Computed values

Hf2GaC [P63/mmc] by DFT-r2SCAN -> modulus of elasticity in shear 110 GPa, Young's modulus (Y) 265 GPa
tetragonal Zn2GeS4 [I-42m] by DFT-r2SCAN -> modulus of elasticity in shear 28 GPa, Young's modulus (Y) 69 GPa
triclinic Mn4Al11 by DFT-r2SCAN -> modulus of elasticity in shear 79 GPa, Young's modulus (Y) 184 GPa
orthorhombic Zr2CdIn3 [Cmmm] by DFT-r2SCAN -> modulus of elasticity in shear 53 GPa, Young's modulus (Y) 133 GPa
Er3AlC [Pm-3m] by DFT-r2SCAN -> modulus of elasticity in shear 75 GPa, Young's modulus (Y) 176 GPa
rhombohedral Ti3VC4 [R-3m] by DFT-r2SCAN -> modulus of elasticity in shear 208 GPa, Young's modulus (Y) 499 GPa
rhombohedral Bi2SeS2 [R-3m] by r²SCAN+D4 -> modulus of elasticity in shear 19 GPa, Young's modulus (Y) 48 GPa
orthorhombic La3CS2 [Fddd] by DFT-r2SCAN -> modulus of elasticity in shear 50 GPa, Young's modulus (Y) 125 GPa
cubic Hf2TcIn [Fm-3m] by DFT-r2SCAN -> modulus of elasticity in shear 46 GPa, Young's modulus (Y) 126 GPa
Fe13Ge3 [Pm-3m] by DFT-r2SCAN -> modulus of elasticity in shear 33 GPa, Young's modulus (Y) 91 GPa
α-BiNbO4 by DFT-r2SCAN -> modulus of elasticity in shear 35 GPa, Young's modulus (Y) 92 GPa
cubic La3Sb5O12 [I-43m] by DFT-r2SCAN -> modulus of elasticity in shear 38 GPa, Young's modulus (Y) 94 GPa
B2 RhGa [Pm-3m] by DFT-r2SCAN -> modulus of elasticity in shear 77 GPa, Young's modulus (Y) 206 GPa
ZrTi2Ni [Cmcm] by DFT-r2SCAN -> modulus of elasticity in shear 46 GPa, Young's modulus (Y) 123 GPa
tetragonal LaGa2Al2 [I4/mmm] by DFT-r2SCAN -> modulus of elasticity in shear 37 GPa, Young's modulus (Y) 96 GPa
orthorhombic ZrFe6Ga6 [Immm] by DFT-r2SCAN -> modulus of elasticity in shear 77 GPa, Young's modulus (Y) 195 GPa
Pb2Y2O7 [Fd-3m] by DFT-r2SCAN -> modulus of elasticity in shear 79 GPa, Young's modulus (Y) 202 GPa
tetragonal Ba2Zn3As2O2 [I4/mmm] by DFT-r2SCAN -> modulus of elasticity in shear 43 GPa, Young's modulus (Y) 108 GPa
B2 TiTc by DFT-r2SCAN -> modulus of elasticity in shear 74 GPa, Young's modulus (Y) 199 GPa
alpha-Ga4GeO8 by DFT-r2SCAN -> modulus of elasticity in shear 82 GPa, Young's modulus (Y) 214 GPa
tetragonal La8PbGe5 [I-4] by DFT-r2SCAN -> modulus of elasticity in shear 29 GPa, Young's modulus (Y) 73 GPa
Er2OsAl3 [P63/mmc] by DFT-r2SCAN -> modulus of elasticity in shear 74 GPa, Young's modulus (Y) 183 GPa
orthorhombic KAuGa [Pnma] by DFT-r2SCAN -> modulus of elasticity in shear 11 GPa, Young's modulus (Y) 31 GPa
monoclinic CuCdAlTe3 [Cm] by DFT-r2SCAN -> modulus of elasticity in shear 21 GPa, Young's modulus (Y) 56 GPa
Ni2GaO2(BO3) [Pbam] by r²SCAN+U -> modulus of elasticity in shear 87 GPa, Young's modulus (Y) 227 GPa
monoclinic LiN3 [C2/m] by r²SCAN+rVV10 -> modulus of elasticity in shear 20 GPa, Young's modulus (Y) 52 GPa
RbY(SeO3)2 [Pnma] by DFT-r2SCAN -> modulus of elasticity in shear 17 GPa, Young's modulus (Y) 42 GPa
tetragonal Ca5Hg3 [I4/mcm] by DFT-r2SCAN -> modulus of elasticity in shear 9 GPa, Young's modulus (Y) 25 GPa
trigonal NaNb6Te8 [P-3] by DFT-r2SCAN -> modulus of elasticity in shear 42 GPa, Young's modulus (Y) 104 GPa
In(SeO3)(OH) [P-1] by r²SCAN+rVV10 -> modulus of elasticity in shear 24 GPa, Young's modulus (Y) 60 GPa
tetragonal MnCo8 [I4/mmm] by DFT-r2SCAN -> modulus of elasticity in shear 81 GPa, Young's modulus (Y) 214 GPa
rhombohedral Sr3(AsO4)2 [R-3m] by DFT-r2SCAN -> modulus of elasticity in shear 44 GPa, Young's modulus (Y) 115 GPa